First-principles data

Formula	Symmetry	Method	Remark	Computed bandgap energy [eV]
Pb3Zn2Te5	I-4m2	r2SCAN+rVV10	-	0.32
Ag$_2$ZnSiS$_2$Te$_2$	C2	revM11	-	6.06
Ca$_2$SbAu	I4/mmm	r2SCAN+D3(BJ)	-	0.45
In$_2$BiS (indium bismuth sulfide)	R$\bar{3}$m	OFR2	doubtful: it relaxed to a cell whose proportions differ from the given one's by over 8%	0.00